DFT-PBE gives AsPRb₂V (space group No. 71) a magnetization M of 0.40 μB/atom.